Computed values

Q: What does PBEsol give for MgNi₂Te₃ (P6₃22)?
A: The density of states within about 0.4 eV of the Fermi level is 0.589 states/eV per atom, the shear modulus (Hill average) is 23.29 GPa, the Young's modulus (Hill average) is 63.83 GPa, the highest zone-centre vibration of the computed cell is 287.4 cm⁻¹, the Poisson's ratio (Hill average) is 0.370 and the longitudinal speed of sound in a polycrystal is 3.962 km/s.

Task: estimate the optB88-vdW result for nickel substituting for platinum in Pt₂Pd (I4/mmm) (sublattice concentration 1/18).
Answer: density of states within about 0.4 eV of the Fermi level 1.557 states/eV per atom, spin polarisation near the Fermi level -5.11 % and largest spin moment on one atom 0.730 μB

Q: What does HSE06 give for aluminum substituting for nickel in RuCoNi₂Si₈ (Fmmm) (sublattice concentration 1/4)?
A: The density of states within about 0.4 eV of the Fermi level is 0.166 states/eV per atom.

Task: estimate the HSE06 result for UPd5Al2 (I4/mmm).
Answer: density of states within about 0.4 eV of the Fermi level 0.207 states/eV per atom, spin polarisation near the Fermi level 11.80 % and largest spin moment on one atom 1.933 μB

Task: estimate the PBEsol result for La substituting for Sr in Sr2RhPt3Si4 (P-4m2) (1 in 8).
Answer: density of states within about 0.4 eV of the Fermi level 0.471 states/eV per atom

Task: estimate the HSE06 result for Cu2GeSTe2 (Cm).
Answer: density of states within about 0.4 eV of the Fermi level 0.193 states/eV per atom

Task: estimate the MS-B86bl result for MoSi₂ (Pnma).
Answer: density of states within about 0.4 eV of the Fermi level 0.102 states/eV per atom

Task: estimate the HSE06 result for a neutral silicon-site vacancy in PtPdSi (Pnma) (24 atoms/cell).
Answer: density of states within about 0.4 eV of the Fermi level 0.247 states/eV per atom

Q: What does HSE06 give for indium substituting for germanium in BaPdGeSi₂ (I4mm) (sublattice concentration 1/5)?
A: The density of states within about 0.4 eV of the Fermi level is 0.291 states/eV per atom.

Q: What does r2SCAN give for iron substituting for cobalt (site 3 of 3) in IrCo₇Si₈ (R3) (sublattice concentration 1/14)?
A: The density of states within about 0.4 eV of the Fermi level is 0.471 states/eV per atom.

Q: What does LDA give for Ti₃Cu₂Ga (P4/mmm)?
A: The density of states within about 0.4 eV of the Fermi level is 1.039 states/eV per atom.

Q: What does PBEsol give for ordered FeGa₀.₂₅Al₀.₇₅ (Pmmm)?
A: The density of states within about 0.4 eV of the Fermi level is 1.101 states/eV per atom, the spin polarisation near the Fermi level is -57.48 % and the largest spin moment on one atom is 0.988 μB.

Task: estimate the r2SCAN+SOC result for Cd substituting for Pd (15-fold site) in CaPd12 (P6/mmm) (8.33% Cd) (remark: doubtful).
Answer: density of states within about 0.4 eV of the Fermi level 1.151 states/eV per atom

Q: What does HSE06 give for neutral hafnium on the iridium site in Ca₂HfIr₃ (P6₃/mmc) (36 atoms/cell)?
A: The density of states within about 0.4 eV of the Fermi level is 0.459 states/eV per atom.

Task: estimate the HSE06 result for Pd₃Au₈ (C2/m).
Answer: density of states within about 0.4 eV of the Fermi level 0.220 states/eV per atom

Task: estimate the PBEsol result for CaPtGe (P2₁/c).
Answer: density of states within about 0.4 eV of the Fermi level 0.300 states/eV per atom

Task: estimate the vdW-DF2 result for palladium substituting for platinum in Pt₂Sn (I4/mmm) (sublattice concentration 1/16).
Answer: density of states within about 0.4 eV of the Fermi level 0.357 states/eV per atom

Task: estimate the v2-sregTM result for a neutral interstitial neon atom in Hf₃N (P6₃22) (24 atoms/cell) (remark: doubtful: the average over energy may be far from the value at the Fermi level itself, and can even change the other way).
Answer: density of states within about 0.4 eV of the Fermi level 0.468 states/eV per atom

Q: What does PBEsol give for Sr substituting for Ba in BaTa4O6 (P4/mmm) (1 in 4)?
A: The density of states within about 0.4 eV of the Fermi level is 0.205 states/eV per atom.

Task: estimate the HISS result for a neutral nitrogen self-interstitial in HfTa₃Nb₂N₆ (P3m1) (48 atoms/cell).
Answer: density of states within about 0.4 eV of the Fermi level 0.156 states/eV per atom

Q: What does PBEsol give for zinc substituting for aluminum (next to 6 Al, 2 Cu and 4 Mo) in Mo₄NiCuAl₁₀ (Pmmm) (sublattice concentration 1/20)?
A: The density of states within about 0.4 eV of the Fermi level is 0.495 states/eV per atom, the spin polarisation near the Fermi level is -10.77 %, the net spin moment of the cell is 0.931 μB and the largest spin moment on one atom is 0.276 μB.

Task: estimate the r2SCAN+D3(BJ) result for a neutral sulfur-site vacancy (site 5 of 7) in TaW₃S₇Te (P1) (24 atoms/cell).
Answer: density of states within about 0.4 eV of the Fermi level 0.259 states/eV per atom

Task: estimate the WC result for a neutral iridium-site vacancy (4-fold site) in Y₂Ir₃CoGa₄ (P4̄m2) (30 atoms/cell).
Answer: density of states within about 0.4 eV of the Fermi level 0.588 states/eV per atom

Q: What does mTASK give for Sc2NbZn (P4/mmm)?
A: The density of states within about 0.4 eV of the Fermi level is 0.712 states/eV per atom.